First-principles data

* orthorhombic perovskite BaTiO3, neutral titanium-site vacancy (V_Ti), in the titanium-rich limit: r²SCAN unrelaxed formation energy 17.04 eV, change of net moment 2 μB
* Ti2ZnN [No. 194], neutral nitrogen-site vacancy (V_N), in the nitrogen-rich limit: r²SCAN unrelaxed formation energy 5.13 eV, change of net moment 0.0 μB
* Si7C [No. 215], neutral carbon-site vacancy (V_C), in the carbon-rich limit: r²SCAN unrelaxed formation energy 2.18 eV
* Mg2Rh5ZnB2 [No. 127], neutral boron-site vacancy (V_B), in the boron-rich limit: r²SCAN unrelaxed formation energy 2.37 eV, change of net moment 0.0 μB